Calculated properties

## amorphous In-Ga-Zn oxide (In:Ga:Zn = 5:1:6), Ga atom (bonded to 4 O; 2.71 Å from the defect) at interstitial H (charge +1; as a hydroxyl; nearest metals In at 2.5 Å, In at 2.6 Å, In at 2.7 Å, Ga at 2.7 Å and Zn at 3.0 Å)
LAK on r²SCAN geometries results
remark: such values missed their lab check; a learned potential made the glass; the sign means little, as η is near 1
⁷¹Ga NMR quadrupolar coupling parameter C_Q: 17.1 MHz

## first transition state in the aqueous cleavage of the Si-O bond of SiF-O at a corner of the cube Si8O12, whose other corners bear H (a cluster model of SiO2) by HF with H3O⁺, 3 further explicit waters, etchant at 1 mol/L, its parts already together, associative path; at this point: Si-F forms and H transfer
B3LYP-D4/C-PCM results
length of the Si–O bond to the leaving group: 1.620 Å
modulus of the imaginary frequency ωi: 252 1/cm
forming Si–F bond distance: 2.106 Å
entering group–reaction centre–leaving group angle: 82 deg

## amorphous In-Zn oxide (In:Zn = 1:5), O atom (bonded to 2 In and 2 Zn; 3.54 Å from the defect) at an O vacancy (charge +2; the missing O was bonded to 4 Zn; nearest metals Zn at 2.1 Å, Zn at 2.4 Å, Zn at 2.5 Å, Zn at 3.1 Å and Zn at 3.2 Å)
r2SCAN results
remark: such values missed their lab check; a learned potential made the glass; includes a lasting rearrangement of the glass; the sign means little, as η is near 1
¹⁷O quadrupolar coupling constant C_Q: -1.95 MHz
EFG asymmetry parameter η: 0.92

## Cl₂/aminated m-HfO₂(001) (3.8 μ-NH₂ and 3.8 μ-OH per nm²), molecular adsorption, coverage 0.95 nm⁻²
r²SCAN+rVV10 results
remark: not checked against measurements; the surface is metastable, as it has a lower form; at best metastable, as a reacted form is lower in r2SCAN+rVV10; a bond of the surface opens
E_slab+ads − E_slab − E_ads,free: -0.64 eV

## Ru [P63/mmc], cleavage through a sheet of Ag on Ru sites in the (0001) plane, 3.95 Ag per nm² or 1 per 4 primitive cells of the plane, neutral cell, cut between atomic planes 2.13 Å apart
r2SCAN results
energy per unit area to pull the two half-crystals rigidly apart by 2.2 Å: 4.521 J/m^2
rigid separation energy in the large-separation limit: 4.941 J/m^2

## Ge(100) 2×1 with both atoms of every dimer bearing one Br, etch step (*Ge)2(*GeBr)GeBr + F(g) → (*Ge)2GeBrF + *GeBr• (F• breaking the Ge-Ge dimer bond), A = 1.28 nm² per surface cell
HSE06-D3(BJ)//r²SCAN+rVV10 with a ωB97M-V cluster correction results
remark: r2SCAN+rVV10 missed its lab check on barriers; a barrierless path may exist; any barrier to the etchant's arrival is left out; its electronic state is in doubt; semilocal DFT tends to lower or remove radicals' barriers; the saddle covers only a later part of the step; the saddle covers only part of the step
reverse activation energy: 0.39 eV

## gas-phase protolysis Sc(Me-amd)Cp2 + HCl → ScCp2Cl + HMe-amd, HMe-amd: N,N'-dimethylacetamidine, Me-amd: N,N'-dimethylacetamidinate
ωB97M-V//ωB97X-D3(BJ) results
κ_Eckart (highest TS, 100 °C): 1
κ_Eckart (highest TS, 200 °C): 1
κ_Eckart (highest TS, 300 °C): 1
κ_Eckart (highest TS, 400 °C): 1

## reaction of HF with Zr(OH)₂F–OZr(OH)₃ (model compound for ZrO₂) that cleaves the Zr–O linkage in aqueous solution, plus 3 explicit H2O, etchant conc. 1 M, route beginning with attachment of the incoming group to the metal
ωB97M-V/C-PCM//B3LYP-D4 results
remark: this method missed its lab check; the metal has fewer neighbors than in many solids, so may react far more easily than its film; the metal may hold too few waters; ωB97M-V's barriers on metals are below measured ones; forms with a further bridge, which can be much lower, were left out
free energy of activation ΔG_act (25 °C, max. rise from reactants or any prior minimum): 64.1 kJ mol⁻¹
log10 of the Eyring rate constant per bond (s⁻¹) at 25 °C and 1 M etchant: 1.6

## reactant-side complex (gas-phase protolysis, Ta(CH₃)₃Cl₂ + CH₃SH → Ta(CH₃S)(CH₃)₂Cl₂ + CH₄), spin-zero state
r²SCAN-D4//ωB97X-D3(BJ) results
remark: not checked against measurements
relative enthalpy at 298 K (vs. separated reactants): -19.2 kJ mol⁻¹

## rutile GeO₂, V_O–V_O, charge +1, spin 1/2, about C2h symmetry, nucleus: O with 3 Ge at 1.87 to 1.92 Å, 4.45 Å from the atom with the most spin, mean of 2 alike
r²SCAN on HSE06 geometries results
remark: in a test radical the isotropic part was over 25% off the all-electron value
isotropic ¹⁷O HFCC: -3.49 MHz
¹⁷O dipolar hyperfine coupling T (A∥ = a_iso + 2T): -0.47 MHz

## amorphous oxide of In and Zn in the atomic ratio 1:1, H atom (neighbours In at 1.95 Å (which has 5 O), In at 2.07 Å (5 O); nearest O at 2.81 and 2.94 Å) at an O vacancy holding one H (charge -1; as H on metal; the missing O was bonded to 3 In; nearest metals In at 2.1 Å, In at 2.2 Å, In at 2.3 Å, Zn at 3.1 Å and Zn at 3.2 Å)
HSE06 on r²SCAN geometries results
remark: such values missed their lab check, which had only other elements; a learned potential made the glass; it may ionize in a larger cell; metals trap two of the electrons, and in HSE06 such forms are almost never as stable as charge +1
²H QCC (C_Q): 0.052 MHz
EFG asymmetry parameter η: 0.08

## conversion of one adsorbed H₂O₂ to 2 adsorbed OH species on the molybdenum (110) surface precovered by CH₂CHCH₂ at an areal density of 2.7 per nm², lateral cell area: 1.12 nm²
harmonic transition-state theory on optB88-vdW//rev-vdW-DF2 results
remark: the same calculation in rev-vdW-DF2 missed its lab check on clean surfaces' barriers; no saddle, as the path falls straight to the products; may be too fast, as any rise to the separated fragments isn't counted; a reactant or product has no intact minimum
log₁₀(k_−1/s⁻¹), reverse step, per site with θ = 1 for each reacting adsorbate, T = 300 °C: -30.7

## hydroxylated α-Al2O3(0001), with 15.3 bridging OH per nm², band of the antisymmetric Si-C stretch of CH3 bonded to Si (mixed with the Al-O stretch of OH bonded to two Al; 2 modes per cell) at the reacting site before the step O-SiMe3* + Al2Me6 → O-Al2Me5* + SiMe4 (earlier: SiMe3(NMe2) binds at O-H and loses NMe2 as HNMe2), 1.4 nm² cell
r²SCAN+rVV10 results
average bond length for the stretching mode: 1.881 Å
Cartesian interatomic force constant along the bond: 13.9 eV/Å²
participation of the named motion in the band: 45 %

## bilayer of GaSe-type GaInSe2 (Se-In-Ga-Se from the bottom) on ZrSe2 in AbC CbbC stacking, sites labeled bottom to top, uppercase for anions and lowercase for cations, strained to the same lattice parameter
HSE06-D3(BJ) on r²SCAN+rVV10 geometries results
remark: not checked against measurements
electrostatic potential offset between vacuum plateaus (top minus bottom): 354.7 mV

## AlCl3 adsorbed on Rh(100)
RPBE//rev-vdW-DF2 results
remark: the same calculation in rev-vdW-DF2 missed its lab check
chemisorption or physisorption energy (negative if bound): -1.20 eV
formation energy relative to Al(s), HCl(g) and H₂(g): -4.09 eV

## beta-Ga₂O₃, Hf_Ga–Mg_Ga, charge +1, spin 1/2, on the Ga site with 6 O at a mean 2.00 Å and the Ga site with 6 O at a mean 2.00 Å, about C1 symmetry, nucleus: O with 3 Ga at 1.85 to 1.93 Å, 2.75 Å from the atom with the most spin
r²SCAN on HSE06 geometries results
eQV_zz/h at the ¹⁷O nucleus: 6.15 MHz
net spin within the atom's Voronoi cell: 0.050 electrons

## ZnGaInO₄ [P2/m], W_In, Ga and Zn ordered in rows, charge +2, spin 1/2, on the In site with 6 O at a mean 2.19 Å, about Ci symmetry, nucleus: W with 6 O at 1.92 to 2.04 Å, part of the defect and with the most spin
DD-PBE0 on HSE06 geometries results
remark: transition-metal guests' couplings missed their lab check; sensitive to the k-mesh; much of the isotropic part may be the PAW potential's error; the PAW potential made test molecules' isotropic parts too large; the orbital term is left out, and may be large; the isotropic part lacks core polarization
isotropic hyperfine parameter a for ¹⁸³W: -123 MHz

## amorphous In-Ga oxide (In:Ga = 3:1), In atom (bonded to 6 O; 3.83 Å from the defect) at an O vacancy (charge +2; the missing O was bonded to 2 In and 1 Ga; nearest metals Ga at 2.3 Å, In at 2.5 Å, In at 2.5 Å, Ga at 2.6 Å and In at 2.9 Å)
HSE06 on r²SCAN geometries results
remark: such values missed their lab check, which had only other elements; a learned potential made the glass
¹¹⁵In NMR quadrupolar coupling parameter C_Q: 79 MHz

## Zn₄SeS₃ [P4̄3m], Tiᵢ, alloy with an ordered atomic arrangement
HSE06 results
remark: a lower state may be missing; less sure for a partly filled d or f shell; the host's gap may be too narrow; this method missed its lab check
trap level Et − Ev (+1/+2): 1.89 eV
trap depth Ec − Et (+1/+2): 1.15 eV

## monoclinic ZrO₂ [P2₁/c], Sc_Zr–Ta_Zr, charge -1, spin 1/2, about C1 symmetry, nucleus: O with 1 Zr at 2.02 Å, 1 Ta at 2.03 Å and 1 Sc at 2.17 Å, 2.03 Å from the atom with the most spin
r²SCAN on HSE06 geometries results
eQV_zz/h at the ¹⁷O nucleus: -1.29 MHz
net spin within the atom's Voronoi cell: 0.030 electrons

## NiSi2 [Fm-3m], interstitial H, another low site, H next to 1 Ni and 2 Si, 1.39 Å from the nearest ideal Si site
r2SCAN results
remark: not checked against measurements
E − E_ref (no ZPE, ref. = most stable site in r2SCAN, with H adjacent to 8 Si + 6 Ni): 0.14 eV

## amorphous oxide of In and Ga in the atomic ratio 1:5, O atom (bonded to 3 Ga at 1.89 to 1.98 Å), defect-free, melt-quenched sample 3
r²SCAN with semicore states results
remark: such values missed their lab check; a learned potential made the glass
¹⁷O quadrupolar coupling constant C_Q: 5.01 MHz

## O_i near the a-HfO₂/1L-WS₂ interface, 0.1 Å into the monolayer WS2 from interface 1, bonded to 1 S at charge 0, bonded to 1 H + 1 Hf at charge -2
HSE06+D3(BJ) results
remark: one site in one model; the defect moves or rebonds away from this site; this method missed its lab check
defect level (0/-2) above the valence band edge of monolayer WS₂: 1.07 eV
(0/-2) defect level below EC of 1L WS₂: 1.00 eV
0/-2 CTL referenced to the VBM of amorphous HfO₂: 2.32 eV
(0/-2) charge transition level below the CBM of amorphous HfO₂: 3.23 eV

## H transfer from adsorbed CH₃CCH₂ to the Ni/Si-terminated NiSi(010) surface (unit cell with b < a < c) to give CH₃CCH* and H*
optB88-vdW//rev-vdW-DF2 results
remark: the same calculation in rev-vdW-DF2 missed its lab check
transition-state energy relative to the adsorbed reactant: 0.71 eV